[DFT-r2SCAN] LaFe3Al2 [Cmmm], (201) surface: surface energy γ = 1.5 J m⁻²
[r2SCAN+rVV10] Al₂GeTe [I4̄2d, #122], (110) face: surface energy γ = 0.8 J m⁻²
[DFT-r2SCAN] ZnLa₂O₄ [Cmce, #64], (100) face: surface energy γ = 0.9 J m⁻²
[DFT-PBEsol] TiBi₂O₅ [Cmc2₁, #36], (310) face: surface energy γ = 0.6 J m⁻²
[DFT-r2SCAN] AlCo₇ [Fm3̄m, #225], (110) face: surface energy γ = 2.6 J m⁻²
[DFT-r2SCAN] AuIrNb₆ [Pm3̄, #200], (201) face: surface energy γ = 2.6 J m⁻²
[DFT-r2SCAN] Sn₁₆Cd₈Be₇MgP₃₂ [P4̄, #81], (121) face (remark: perhaps lowered by a distortion): surface energy γ = 0.9 J m⁻²
[DFT-r2SCAN] perovskite RuYO₃, (001) face: surface energy γ = 1.7 J m⁻²
[DFT (LDA)] CdRh₂La₂ [P4/mbm, #127], (111) face: surface energy γ = 1.1 J m⁻²
[DFT-r2SCAN] In₄HgP₄S [R3m, #160], (112̄0) face: surface energy γ = 0.6 J m⁻²
[r2SCAN+rVV10] SnCa₃Te₄ [P4/mmm, #123], (001) face: surface energy γ = 0.4 J m⁻²
[DFT-r2SCAN] PtLaGe [I4₁md, #109], (112) face: surface energy γ = 1.0 J m⁻²
[r2SCAN+rVV10] Al₄CdP₄Se [Cm, #8], (302̄) face: surface energy γ = 1.0 J m⁻²
[DFT-r2SCAN] Fe₁₃Ge₂ [C2/m, #12], (100) face: surface energy γ = 2.2 J m⁻²
[r2SCAN+D4] Sb₂Te₂S [R3̄m, #166], (0001) face: surface energy γ = 0.1 J m⁻²
[r2SCAN+D4] TaTe5 [Cmcm], (021) surface: surface energy γ = 0.2 J m⁻²